SnS2 (space group P-3m1) (1T polytype, in tension along [2-1-10], other stresses relaxed) was studied in r2SCAN+rVV10 (remark: past the first instability in r2SCAN+rVV10), where its distance between the Sn-S neighbours that the load stretches most (at 17.5% tensile strain) equals 2.759 Å, its distance between the Sn-S neighbours that the load stretches most (at 20% tensile strain) equals 2.790 Å, its distance between the Sn-S neighbours that the load stretches most (at 22.5% tensile strain) equals 2.821 Å, its distance between the Sn-S neighbours that the load stretches most (at 25% tensile strain) equals 2.853 Å, its distance between the Sn-S neighbours that the load stretches most (at 27.5% tensile strain) equals 2.885 Å and its distance between the Sn-S neighbours that the load stretches most (at 30% tensile strain) equals 2.919 Å.